Computed values

1. clean Mo(110) vs. SiOCH modelled as methylated a-SiO₂ with 2.8 Si-CH₃/nm² and 1.4 OH/nm², initial uptake of bis(ethylcyclopentadienyl)ruthenium after the inhibitor bis(dimethylamino)dimethylsilane (100 Pa; a full layer wherever it stays), precursor partial pressure 10 Pa: transition-state theory on rev-vdW-DF2//r²SCAN+rVV10 (no better than guessing on published processes) (remark: this method missed its lab check on sticking probabilities; first steps on ideal surfaces, not a film's selectivity; one patch of a glass that a learned potential made; the slab may have a lower form; this approach missed its lab check on selectivity; uptake on Mo(110) may be too high; uptake on SiOCH may be too high) log10(R_Mo(110)/R_SiOCH) for uptake at 150 °C 20.0, log10(R_Mo(110)/R_SiOCH) for uptake at 250 °C 15.1, log10(R_Mo(110)/R_SiOCH) for uptake at 350 °C 11.9